- EuAsO2Cl (space group P21/m): r2SCAN conduction-band effective mass along b 0.40 m_e, m_e* (14° from [101̄]) 2.1 m_e, m_e* (11° from [101]) 11 m_e